Calculated properties

Calculations on Sr2CaMoO6 (Fm-3m) with r2SCAN meta-GGA yield a convex hull distance ΔE_hull of 68 meV atom⁻¹, an atomization energy per atom of 5.70 eV atom⁻¹ and a mass density of 4.82 g cm⁻³. Calculations on electrons as charge carriers in AgCuCdSiSe4 (I-4) with r2SCAN+SOC (remark: The undoped crystal's own electrons and holes change the coefficient by 10 μV/K or more up to 10¹⁸ per cm³ at 900 K, and the second set's often at heavier doping and lower temperature too. Those values hang on the gap, and on giving electrons and holes the same relaxation time. r2SCAN usually makes a gap too narrow. HSE06 gives these bands a gap of 1.32 eV) yield a maximum PF/τ at room temperature of 1.3 ×10¹⁰ W/(m K² s), a maximum PF/τ at 600 K of 3.5 ×10¹⁰ W/(m K² s) and a maximum PF/τ at 900 K of 6.7 ×10¹⁰ W/(m K² s). With r2SCAN meta-GGA, we obtain for BiZn2ScO6 (R3) (remark: signs depend on the cell's orientation) a linear electro-optic coefficient r13 of 5.64 pm/V, a linear electro-optic coefficient r51 of 3.25 pm/V, a linear electro-optic coefficient r22 of 0.77 pm/V, a linear electro-optic coefficient r41 of -0.39 pm/V, a linear electro-optic coefficient r11 of -0.28 pm/V and a linear electro-optic coefficient r33 of -0.10 pm/V. With r2SCAN+rVV10, we obtain for SiAsSe (Pnna) (at 300 K) a median group velocity vg of the heat carriers in the direction of maximum thermal conductivity of 2.1 km s⁻¹ and a median heat-carrier lifetime in the most thermally conductive direction of 31 ps. Calculations on Cu2MgSiTe4 (I-42m) with r2SCAN meta-GGA yield an ordinary refractive index of 2.980 and a refractive index nc (E ∥ c) of 3.156. Calculations on p-type conduction in Ba2Ca2P2O (I4/mmm) with HSE06+SOC yield a thermopower at 600 K for a doping level of 1e+18 cm⁻³ of 530 μV K⁻¹, a thermopower at 600 K for a doping level of 1e+19 cm⁻³ of 336 μV K⁻¹, a thermopower at 600 K for a doping level of 1e+20 cm⁻³ of 169 μV K⁻¹ and a thermopower at 600 K for a doping level of 1e+21 cm⁻³ of 70 μV K⁻¹. With r2SCAN meta-GGA, we obtain for La3InS6 (P2_12_12) an rms vibrational amplitude of La in the a direction at 298 K of 0.092 Å, an rms vibrational amplitude of La in the b direction at 298 K of 0.091 Å, a La c-axis RMS displacement at 298 K of 0.082 Å, an rms vibrational amplitude of In in the a direction at 298 K of 0.095 Å, an rms vibrational amplitude of In in the b direction at 298 K of 0.099 Å and an In c-axis RMS displacement at 298 K of 0.129 Å. Calculations on KBi(SO4)Cl2 (P2_12_12_1) with r2SCAN meta-GGA yield a total (electronic + ionic) dielectric constant of 11.7. Calculations on Ga2SbP (P-4m2) with r2SCAN+rVV10 (remark: without LO-TO splitting) yield a highest optical phonon frequency at Γ of 332 1/cm. With r2SCAN meta-GGA, we obtain for SrZn2WN4 (I-42m) a wavenumber of the most intense Raman band of 895 1/cm, an area fraction of the most intense Raman line in per cent of 60, an absolute Raman scattering efficiency of the strongest line of 1400 ×10⁻⁹ per cm per sr, a Raman scattering efficiency dS/dΩ summed over all modes of 2400 ×10⁻⁹ per cm per sr and an average high-frequency dielectric constant ε∞ of 6.52. With r2SCAN meta-GGA, we obtain for SnGeSe2 (Pmc2_1) a refractive index for light polarized along the a axis of 3.868, a n (E ∥ b) of 3.663 and a refractive index nc (E ∥ c) of 3.773. Calculations on BaSrGa4O8 (Imm2) (at 600 K) with r2SCAN meta-GGA yield an a-axis lattice thermal conductivity of a single 100 nm grain of 1.2 W/(m·K), a κL along b in a single 100 nm grain of 1.3 W/(m·K) and an intragrain lattice thermal conductivity along c for a grain size of 100 nm of 1.1 W/(m·K).